Calculated properties

HSE06 gives Al2InNiIr2Ti3 (Amm2, orthorhombic) an average DOS within approximately ±0.2 eV of the Fermi level of 0.104 states/eV per atom.

HSE06 predicts that a (11-20)-oriented surface of Pt2SrSi (P6_222, hexagonal) (7.2 Å film) has an average DOS within approximately ±0.2 eV of the Fermi level of 0.411 states/eV per atom.

TASK gives a (101)-oriented surface of InPu (P4/mmm, tetragonal) (10.5 Å film) an average DOS within approximately ±0.2 eV of the Fermi level of 1.738 states/eV per atom, a spin polarisation of the electronic states near the Fermi level of 66.48 % and a highest spin magnetic moment among all atomic sites of 5.861 μ_B.

HSEsol gives a (110)-oriented slab of LaCaS2 (about 12 Å thick ({100} on the underlying cubic axes)) an average DOS within approximately ±0.2 eV of the Fermi level of 0.265 states/eV per atom.

HSE06 gives a (110)-oriented surface of CuPdSr2As4 (Amm2, orthorhombic) (7.9 Å film) an average DOS within approximately ±0.2 eV of the Fermi level of 0.342 states/eV per atom.

HISS predicts that a (001)-oriented surface of InPtSr (P2_13, cubic) (14.0 Å film) has an average DOS within approximately ±0.2 eV of the Fermi level of 0.406 states/eV per atom.

GGA-PBEsol gives a (100)-oriented surface of TiLaO3 (C2/m, monoclinic) (13.1 Å film) an average DOS within approximately ±0.2 eV of the Fermi level of 0.239 states/eV per atom.

r²SCAN+SOC gives Pt2TaMg (P4/mmm, tetragonal) an average DOS within approximately ±0.2 eV of the Fermi level of 0.364 states/eV per atom and an avg. Fermi velocity v_F of 6.338 10⁵ m/s.

r²SCAN predicts that Ga5N2P2Sb (R3m, rhombohedral) (remark: doubtful) has an average DOS within approximately ±0.2 eV of the Fermi level of 0.160 states/eV per atom.

BEEF-vdW predicts that Ti3Ir2In3 (P-62m) has an average DOS within approximately ±0.2 eV of the Fermi level of 0.448 states/eV per atom.

GGA-PBEsol predicts that a (110)-oriented surface of Cu2Hf (I4/mmm, tetragonal) (6.9 Å film) has an average DOS within approximately ±0.2 eV of the Fermi level of 0.536 states/eV per atom.

MS-PBEl gives a (110)-oriented surface of PtCo (I4_1/amd, tetragonal) (9.2 Å film) an average DOS within approximately ±0.2 eV of the Fermi level of 0.800 states/eV per atom, a spin polarisation of the electronic states near the Fermi level of -51.26 % and a highest spin magnetic moment among all atomic sites of 2.169 μ_B.

GGA-PBEsol predicts that a (110)-oriented surface of Cu2Ag3 (P4/mmm, tetragonal) (8.0 Å film) has an average DOS within approximately ±0.2 eV of the Fermi level of 0.306 states/eV per atom.

HSE06 predicts that the (100) surface of LaNiGa3 (I-4m2) (6.3 Å film) (remark: doubtful) has an average DOS within approximately ±0.2 eV of the Fermi level of 0.461 states/eV per atom.

v2-sregTM predicts that the (010) surface of Fe5Ir (Cmmm) (17.3 Å film) has an average DOS within approximately ±0.2 eV of the Fermi level of 0.792 states/eV per atom, a spin polarisation of the electronic states near the Fermi level of -31.55 % and a highest spin magnetic moment among all atomic sites of 3.103 μ_B.

r²SCAN+rVV10 predicts that a (010)-oriented surface of Al4AuPdY2 (Amm2, orthorhombic) (6.5 Å film) has an average DOS within approximately ±0.2 eV of the Fermi level of 0.648 states/eV per atom.

MVS gives a sheet of HfVS2Se2 (C2/m) (1 layer) an average DOS within approximately ±0.2 eV of the Fermi level of 0.429 states/eV per atom, a spin polarisation of the electronic states near the Fermi level of 88.50 % and a highest spin magnetic moment among all atomic sites of 1.304 μ_B.

GGA-PBEsol predicts that a (100)-oriented surface of GaNbZr (P4/nmm, tetragonal) (3.8 Å film) has an average DOS within approximately ±0.2 eV of the Fermi level of 1.289 states/eV per atom.

GGA-PBEsol predicts that CoRuTa2Si2 (R-3m, rhombohedral) has an average DOS within approximately ±0.2 eV of the Fermi level of 0.800 states/eV per atom, an isotropic shear modulus μ (Hill approximation) of 40.54 GPa, an isotropic Young's modulus in the Voigt–Reuss–Hill (VRH) scheme of 113.9 GPa, an elastic tensor component C11 of 222.5 GPa, an elastic tensor component C12 of 193.3 GPa and an elastic tensor component C13 of 171.7 GPa.

MS-PBEl predicts that a (100)-oriented surface of Cu2CeSi2 (I4/mmm, tetragonal) (4.0 Å film) has an average DOS within approximately ±0.2 eV of the Fermi level of 1.902 states/eV per atom.

optPBE-vdW gives the (311) surface of NiSi2 (Fm-3m) (9.8 Å film) an average DOS within approximately ±0.2 eV of the Fermi level of 0.292 states/eV per atom.

r²SCAN-L predicts that Nb3Si2 (P4/mbm, tetragonal) has an average DOS within approximately ±0.2 eV of the Fermi level of 0.634 states/eV per atom.

vdW-DF3-opt1 predicts that a (010)-oriented surface of NbScP (Pnma, orthorhombic) (7.1 Å film) has an average DOS within approximately ±0.2 eV of the Fermi level of 0.874 states/eV per atom.

HSE12s gives a (100)-oriented surface of Ni3Pt2Co2 (C2/m, monoclinic) (12.0 Å film) an average DOS within approximately ±0.2 eV of the Fermi level of 0.261 states/eV per atom and a spin polarisation of the electronic states near the Fermi level of -21.05 %.